{"formula": "Cu2GeO3", "sg": "Imm2", "xc": "MACE-MPA-0 (machine-learned potential)", "ΔH_f [eV/atom]": -0.99}
{"formula": "CdMnSe₂", "sg": "Cm, No. 8", "xc": "DFT-r2SCAN", "ΔH_f [eV/atom]": -0.84}
{"formula": "ordered YTe₀.₅S₀.₅", "sg": "R3̄m, No. 166", "xc": "DFT-HSE06", "ΔH_f [eV/atom]": -1.89}
{"formula": "CeZnPb", "sg": "P63/mmc", "xc": "SevenNet-l3i5 (machine-learned potential)", "ΔH_f [eV/atom]": -0.29}
{"formula": "CuInSTe", "sg": "R3m, No. 160", "xc": "rSCAN", "ΔH_f [eV/atom]": -0.40}
{"formula": "GaAl₄B₃As₈", "sg": "Cm, No. 8", "xc": "r2SCAN+D4", "remark": "doubtful: it includes the strain energy of another functional's geometry", "ΔH_f [eV/atom]": -0.20}
{"formula": "ordered In₀.₅Ga₀.₅P₀.₅Sb₀.₅", "sg": "P4̄m2, No. 115", "xc": "mBEEF", "ΔH_f [eV/atom]": -0.21}
{"formula": "ZrV₂C₂", "sg": "Immm, No. 71", "xc": "DFT-HSE06", "ΔH_f [eV/atom]": -0.81}